Au4CaInY2 (R-3m) by r2SCAN => B0 85 GPa